First-principles data

AlTeF (space group P-1) was studied in PET-MAD-S 1.6+D3(BJ) (machine-learned potential), where its Hill shear modulus equals 13.83 GPa, its Young's modulus E in the Hill approximation equals 34.41 GPa and its Poisson's ratio νH in the Hill approximation equals 0.244.